{"formula": "wurtzite GeSi", "xc": "MACE-MPA-0 (machine-learned potential)", "shear modulus (Hill average) [GPa]": 46.43, "Young's modulus (Hill average) [GPa]": 116.0, "energy relative to the P-3m1 structure [meV/atom]": 3.15, "Poisson's ratio (Hill average)": 0.249, "Vickers hardness (empirical estimate) [GPa]": 7.012, "longitudinal speed of sound in a polycrystal [km/s]": 6.032}
{"formula": "lead(II) titanate", "sg": "Amm2, No. 38", "xc": "HSE06", "calculated band gap [eV]": 3.04}
{"formula": "CsCl-type BeCo", "xc": "PBEsol", "magnetic moment [μB per atom]": 0.18}
{"formula": "brucite-type H2NiO2", "case": "under biaxial strain of +1.5% in the (0001) plane", "lab value": "H2NiO2 (P-3m1): optical gap 3.7 eV (approximate, p-type, discharged electrode material, optical absorption)", "xc": "HSE06", "calculated band gap [eV]": 4.62}
{"formula": "indium(II) selenide", "case": "2D sheet, strained +2% along both in-plane axes", "xc": "PBE", "lowest optical phonon at the zone centre (negative if imaginary) [cm⁻¹]": 39.10}
{"formula": "As3In6PSb2", "sg": "Pmm2, No. 25", "xc": "PET-MAD-S 1.6+D3(BJ) (machine-learned potential)", "volume [Å³ per atom]": 29.5}
{"formula": "CoRh", "sg": "P3m1, No. 156", "case": "under biaxial strain of +1.2% in the (0001) plane", "xc": "PBEsol", "lattice constant a [Å]": 2.634, "lattice constant c [Å]": 8.208, "density [g/cm³]": 10.90, "mean distance to the nearest neighbour [Å]": 2.484, "shortest distance from Co to its first shell of neighbours [Å]": 2.409, "longest distance from Co to its first shell of neighbours [Å]": 2.634}
{"formula": "KNiGeO4", "sg": "Cc", "xc": "r2SCAN", "largest spin moment on one atom [μB]": 1.970}
{"formula": "Ga4Ni3Pt", "sg": "R3, No. 146", "case": "under biaxial strain of +1% in the (0001) plane", "xc": "PBE", "volume [Å³ per atom]": 13.6}
{"formula": "GeSiO4", "sg": "P63", "xc": "PBE+D3(BJ)", "calculated smallest direct gap [eV]": 4.471}
{"formula": "S3Se3Sn2Zr", "sg": "Cm, No. 8", "xc": "r2SCAN+rVV10", "hole mass (harmonic mean over directions) [m_e]": 0.424}
{"formula": "hcp Cd", "sg": "P63/mmc", "xc": "AM05", "lowest optical phonon at the zone centre (negative if imaginary) [cm⁻¹]": 56.94}
{"formula": "SiSn", "sg": "Pmma", "xc": "LDA", "volume [Å³ per atom]": 26.1}
{"formula": "Al2GaIn3N6", "sg": "P3m1, No. 156", "case": "+1.6% axial strain in the [11-20] direction", "xc": "PBE", "volume [Å³ per atom]": 13.6}
{"formula": "24R-SiC", "sg": "R3m", "case": "at 1.5 GPa", "lab value": "SiC (21R (ccchcch stacking), R3m) at ambient pressure: a = 3.073, c = 52.78 Å (hexagonal axes); SiC (6H, P63mc) at ambient pressure: density 3.217 g/cm³ (X-ray)", "xc": "LDA", "lattice constant a [Å]": 3.061, "lattice constant c [Å]": 60.05, "density [g/cm³]": 3.280, "mean distance to the nearest neighbour [Å]": 1.874, "shortest distance from C to its first shell of neighbours [Å]": 1.873, "longest distance from C to its first shell of neighbours [Å]": 1.882}
{"formula": "AlGaIn2S6", "sg": "P-6m2, No. 187", "case": "at 1.5 gigapascals", "xc": "HSE06@PBE", "calculated smallest direct gap [eV]": 1.176}